When atomic Cl adsorbed on Si-terminated tetragonal WSi2(112) precovered with 4.8 Cl per nm² (1.24 nm² cell) is calculated with rev-vdW-DF2 (remark: this method missed its lab check on clean surfaces; the surface itself rearranges), the adsorption energy (negative if bound) is -3.02 eV and the change in adsorption energy from the clean surface (positive if weaker) is 0.80 eV.